{"compound": "gaseous GaH(OMe)2", "system": "name: hydridodimethoxogallium", "method": "binary-encounter-Bethe (BEB) theory on G0W0 levels//ωB97X-D3(BJ)", "remark": "not checked against measurements", "electron-impact ionization rate constant (Maxwellian EEDF, T_e = 2 eV) [m³/s]": 2.3e-16, "electron-impact ionization rate constant (Maxwellian EEDF, T_e = 3 eV) [m³/s]": 2.1e-15, "electron-impact ionization rate constant (Maxwellian EEDF, T_e = 5 eV) [m³/s]": 1.5e-14, "electron-impact ionization rate constant (Maxwellian EEDF, T_e = 10 eV) [m³/s]": 8.1e-14}
{"compound": "gaseous SiH(OSiH3)", "system": "name: hydrido(siloxo)silicon", "method": "binary-encounter-Bethe (BEB) theory on G0W0 levels//ωB97X-D3(BJ)", "remark": "not checked against measurements", "electron-impact ionization rate constant (Maxwellian EEDF, T_e = 2 eV) [m³/s]": 3.6e-16, "electron-impact ionization rate constant (Maxwellian EEDF, T_e = 3 eV) [m³/s]": 2.6e-15, "electron-impact ionization rate constant (Maxwellian EEDF, T_e = 5 eV) [m³/s]": 1.5e-14, "electron-impact ionization rate constant (Maxwellian EEDF, T_e = 10 eV) [m³/s]": 7.4e-14}